Calculated properties

orthorhombic KAuS2 (Cmcm) (same cell size and shape as RbAuS2) was studied in DFT-LDA, where its computed Eg^dir equals 1.190 eV.